Simulation summary

Crystal; Symmetry; System; Functional; Remark; Result
Zn7S5SeTe; R3m; +0.5% uniaxial deformation along [0001]; PET-MAD-S 1.6 (machine-learned potential); -; atomic volume 21.3 Å3/atom
beta-V2Zn2O7; C2/m; -; GLLB-SC; doubtful; conduction-band effective mass 2.14 m0